{"formula": "ThPaO4", "sg": "R-3m, rhombohedral", "xc": "r2SCAN meta-GGA", "enthalpy of formation [eV atom⁻¹]": -4.0}
{"formula": "CsCuTeBr6", "sg": "C2", "xc": "r2SCAN+rVV10", "enthalpy of formation [eV atom⁻¹]": -0.7}
{"formula": "C16H32CuN14O6", "sg": "P-1, triclinic", "xc": "r2SCAN+rVV10", "enthalpy of formation [eV atom⁻¹]": -0.3}
{"formula": "C13H6S12", "sg": "P-1, triclinic", "xc": "r2SCAN+rVV10", "enthalpy of formation [eV atom⁻¹]": 0.2}
{"formula": "FePd6Cu3", "sg": "P21/m, monoclinic", "xc": "r2SCAN meta-GGA", "enthalpy of formation [eV atom⁻¹]": -0.1}
{"formula": "La4O4ICl3", "sg": "P4mm, tetragonal", "xc": "r2SCAN+rVV10", "enthalpy of formation [eV atom⁻¹]": -3.5}
{"formula": "Li2CaNiH8", "sg": "P-3m1", "xc": "r2SCAN meta-GGA", "enthalpy of formation [eV atom⁻¹]": -0.3}
{"formula": "Bi2ZnTiO6", "sg": "P4mm", "xc": "r2SCAN meta-GGA", "enthalpy of formation [eV atom⁻¹]": -1.9}
{"formula": "Ca3MgNi14", "sg": "R3m", "xc": "r2SCAN meta-GGA", "enthalpy of formation [eV atom⁻¹]": -0.1}
{"formula": "Sr2MnRh4Ge3", "sg": "P-4m2, tetragonal", "xc": "r2SCAN meta-GGA", "enthalpy of formation [eV atom⁻¹]": -0.7}
{"formula": "Ca3Zn8Al", "sg": "R3m", "xc": "r2SCAN meta-GGA", "enthalpy of formation [eV atom⁻¹]": -0.2}
{"formula": "KTl2SbI6", "sg": "R3, rhombohedral", "xc": "r2SCAN+rVV10", "enthalpy of formation [eV atom⁻¹]": -0.7}
{"formula": "Ba3CoC4", "sg": "C2/m, monoclinic", "xc": "r2SCAN meta-GGA", "enthalpy of formation [eV atom⁻¹]": -0.1}
{"formula": "DyRuAsO", "sg": "P4/nmm, tetragonal", "xc": "r2SCAN meta-GGA", "enthalpy of formation [eV atom⁻¹]": -2.1}
{"formula": "CaCe2S2F4", "sg": "I4/mmm, tetragonal", "xc": "r2SCAN meta-GGA", "enthalpy of formation [eV atom⁻¹]": -3.7}
{"formula": "Ni4Rh2Cu3", "sg": "C2/m, monoclinic", "xc": "r2SCAN meta-GGA", "enthalpy of formation [eV atom⁻¹]": 0.1}